Computed values

At the r²SCAN level, orthorhombic Mn5CoGa2 in Amm2, orthorhombic shows a formation enthalpy of -0.2 eV per atom.

According to r2SCAN+rVV10, rhombohedral Ni3TlPbS2 in R-3m, rhombohedral (remark: the magnetic order is undecided) has a maximum local moment m_max of 0.18 Bohr magnetons, a μ_0M of 0.06 T, an absolute DOS spin polarization at E_F of 8 % and a min(E_non-FM) − E_FM of 2 meV per magnetic atom.